{"compound": "FeCoNi2", "space_group": "R-3m", "method": "EAM (force field)", "single-crystal elastic constant C44 [GPa]": 53.76, "νH": 0.327, "longitudinal sound speed in the polycrystalline material [km s⁻¹]": 5.286, "vt (polycrystal) [km s⁻¹]": 2.681, "Debye temperature from elastic constants [K]": 400.9}
{"compound": "CdMg4S5", "space_group": "R3m", "method": "MACE-MPA-0 (machine-learned potential)", "single-crystal elastic constant C44 [GPa]": 15.57}